Calculated properties

Crystal  Case  Functional  Remark  Initial-state Ga 1s binding-energy shift (relative to its element's mean in the defect-free film) [eV]  Initial-state Ga 1s binding-energy shift (relative to the same atom without the defect) [eV]
InGaZnO4 (amorphous, low density, 5.53 g/cm³)  Ga atom (bonded to 4 O; 3.01 Å from the defect) at interstitial H (charge -1; as a hydroxyl; nearest metals Ga at 2.3 Å, Ga at 2.4 Å, Ga at 3.0 Å, Ga at 3.0 Å and Ga at 3.1 Å)  r²SCAN  not checked against measurements; a learned potential made the glass; metals trap two of the electrons, and in HSE06 such forms are almost never as stable as charge +1; includes a lasting rearrangement of the glass; without the cell's charged background, about 0.2 eV higher per unit of positive charge; with the core hole its sign may differ  0.10  0.15
amorphous Ga2O3  Ga atom (bonded to 5 O; 2.39 Å from the defect) at an O vacancy holding one H (charge -1; as H on metal; the missing O was bonded to 3 Ga; nearest metals Ga at 1.8 Å, Ga at 1.9 Å, Ga at 2.4 Å, Ga at 3.3 Å and Ga at 3.6 Å)  r²SCAN  not checked against measurements; a learned potential made the glass; metals trap two of the electrons, and in HSE06 such forms are almost never as stable as charge +1; without the cell's charged background, about 0.2 eV higher per unit of positive charge; with the core hole its sign may differ  0.31  0.49